[r2SCAN] Ga₅Ru₆Sc [#65], 99Ru Mössbauer spectrum: average isomer shift relative to Ru metal = -0.53 mm/s
[r2SCAN] Ta4NbRu5 [P4/mmm], 99Ru Mössbauer spectrum: average isomer shift relative to Ru metal = 0.01 mm/s